{"compound": "HfAs₂O₇", "space_group": "P2₁2₁2₁", "method": "DFT-r2SCAN", "total magnetic moment per atom [Bohr magnetons per atom]": 0.0}
{"compound": "AuCu3-type LaPd₃", "method": "DFT-r2SCAN", "theoretical density [g cm⁻³]": 10.25, "ΔE vs. competing phases [meV per atom]": -60, "atomization energy per atom [eV per atom]": 4.88, "DOS at EF [per eV per atom]": 0.23}
{"compound": "Sn₄TeSe₃", "space_group": "Cmc2₁", "method": "r2SCAN+rVV10", "total magnetic moment per atom [Bohr magnetons per atom]": 0.0}
{"compound": "LiSrAs", "space_group": "P6̄m2", "method": "DFT-r2SCAN", "theoretical density [g cm⁻³]": 3.92, "ΔE vs. competing phases [meV per atom]": 37, "atomization energy per atom [eV per atom]": 3.25}
{"compound": "MgTiO₃", "space_group": "P2₁/c", "method": "DFT-r2SCAN", "shear modulus [GPa]": 95, "Young's modulus E [GPa]": 241}
{"compound": "ZrMnFe", "space_group": "Imma", "method": "DFT-r2SCAN", "mean formation energy of a set of vacancies [eV]": 2.76}
{"compound": "Ca₃Cd₂As₂Se₂", "space_group": "R3̄m", "method": "G0W0 with spin-orbit coupling", "calculated VBM–CBM gap [eV]": 2.1}
{"compound": "Mn₁₃Ge₂I₂₄", "space_group": "P1̄", "method": "r2SCAN+U+rVV10", "theoretical density [g cm⁻³]": 4.88, "ΔE vs. competing phases [meV per atom]": 79}
{"compound": "GeS₂", "space_group": "P3̄m1", "method": "r2SCAN+rVV10", "calculated VBM–CBM gap [eV]": 0.8, "experimental value": "GeS2 (phase not stated): band gap = 3.4 eV"}
{"compound": "ZnSnN2", "space_group": "P-4m2", "method": "DFT-HSE06", "enthalpy of formation [eV per atom]": 0.0}
{"compound": "Zn₂AlVN₄", "space_group": "I4̄", "method": "DFT-r2SCAN", "volume per atom [Å^3/atom]": 11}
{"compound": "K₂TiS₃", "space_group": "Cmcm", "method": "r2SCAN+rVV10", "volume per atom [Å^3/atom]": 26}
{"compound": "(001) SmFe₂Si₂ surface", "space_group": "I4/mmm", "system": "no spin", "method": "DFT-r2SCAN", "surface formation energy [J/m2]": 1.7}
{"compound": "RbCuGaAlS₄", "space_group": "C2/c", "system": "P_S center", "method": "the study of a defect (r2SCAN, against HSE06's band edges)", "energy of formation of the defect with the Fermi energy at the gap centre, in the growth limit that favours it [eV]": 1.16, "peak position of the acceptor luminescence band [eV]": 1.52}
{"compound": "(301) Pd₆Au₃H surface", "space_group": "Pmmn", "method": "DFT-r2SCAN", "surface formation energy [J/m2]": 1.3}
{"compound": "(0001) Ge₃B₇As₃N₇ surface", "space_group": "P3̄", "method": "DFT-r2SCAN", "ionization potential (IP) [eV]": 5.5}
{"compound": "Li₇Ag₂As₃", "space_group": "P6₃/m", "method": "r2SCAN+rVV10", "calculated VBM–CBM gap [eV]": 0.1}
{"compound": "InAlI3", "space_group": "P21/c", "system": "(110) surface", "method": "DFT-r2SCAN", "ionization potential (IP) [eV]": 5.8}
{"compound": "Hf₇V₉Si₈", "space_group": "P4mm", "method": "DFT-r2SCAN", "enthalpy of formation [eV per atom]": -0.7}
{"compound": "Tl₂Sc₆Sb₃Te₆", "space_group": "R3̄", "method": "DFT-r2SCAN", "theoretical density [g cm⁻³]": 5.74, "ΔE vs. competing phases [meV per atom]": 24, "atomization energy per atom [eV per atom]": 4.04, "DOS at EF [per eV per atom]": 0.17}
{"compound": "BaYCuSe₃", "space_group": "Cmcm", "method": "DFT-r2SCAN", "total magnetic moment per atom [Bohr magnetons per atom]": 0.0}
{"compound": "Li₂ZnSe₂", "space_group": "P4₂/nmc", "method": "DFT-HSE06", "calculated minimum direct band gap [eV]": 2.76, "calculated band gap in the presence of spin-orbit coupling [eV]": 2.63}
{"compound": "W₉Tc₁₁Zn₃Si₃₇", "space_group": "P4mm", "method": "DFT-r2SCAN", "total magnetic moment per atom [Bohr magnetons per atom]": 0.0}
{"compound": "scheelite-type HfGeO₄", "system": "ion: O, by: vacancy, directions: 3", "method": "HSE06 (on a learned potential's structures, which DFT didn't relax again where its forces were small, with any size correction from that potential's own relaxations, and in HSE06's lattice)", "O vacancy migration barrier for 3D diffusion (HSE06) [eV]": 1.50}
{"compound": "SiBAsO₆", "space_group": "P2₁2₁2₁", "method": "DFT-HSE06", "calculated VBM–CBM gap [eV]": 6.8}
{"compound": "ZrTa2O7", "space_group": "C2/c", "method": "HSEsol", "calculated minimum direct band gap [eV]": 4.94, "calculated band gap in the presence of spin-orbit coupling [eV]": 4.86, "theoretical density [g cm⁻³]": 7.81, "ΔE vs. competing phases [meV per atom]": 21}
{"compound": "La6Ge2RuS14", "space_group": "P3", "system": "interstitial H", "method": "the study of a defect (r2SCAN, against HSE06's band edges)", "energy of formation of the defect with the Fermi energy at the gap centre, in the growth limit that favours it [eV]": 1.48}
{"compound": "BeSi₃As₂", "space_group": "P4̄m2", "method": "DFT-r2SCAN", "theoretical density [g cm⁻³]": 3.47, "ΔE vs. competing phases [meV per atom]": 11, "atomization energy per atom [eV per atom]": 4.11}
{"compound": "TlV3S6", "space_group": "Cm", "system": "(201) surface", "method": "DFT-r2SCAN", "surface formation energy [J/m2]": 0.2}
{"compound": "V₄SiO₆", "space_group": "Pnma", "method": "r2SCAN+U", "theoretical density [g cm⁻³]": 5.05, "ΔE vs. competing phases [meV per atom]": 137}
{"compound": "PbScIn₅Hf(BO₃)₈", "space_group": "R3", "method": "DFT-r2SCAN", "incompressibility [GPa]": 142}
{"compound": "Li₃SiTe₃", "space_group": "P3̄1m", "method": "r2SCAN+rVV10", "theoretical density [g cm⁻³]": 3.72, "ΔE vs. competing phases [meV per atom]": 125, "atomization energy per atom [eV per atom]": 3.13}